DFT results

| Compound | Symmetry | System | Theory | Smallest eigenvalue of the HSE06 hole effective mass tensor [m0] | Assured DOS mass md* for holes from HSE06 [m0] | Nv*K* for holes (HSE06) | Assured hole Fermi surface complexity factor (HSE06) | Smallest HSE06 direct gap between the top two valence bands near the band edge [eV] |
|---|---|---|---|---|---|---|---|---|
| tetragonal Tl3Cd8In2Te5F11 | P-4m2 | carriers: holes | HSE06 | 0.65 | 1.96 | 4.8 | 1.7 | 0.14 |
| tetragonal Sr5Cd3Sb3F7 | P4/nmm | carriers: holes | HSE06 | 0.24 | 0.80 | 3.2 | 3.2 | 0.00 |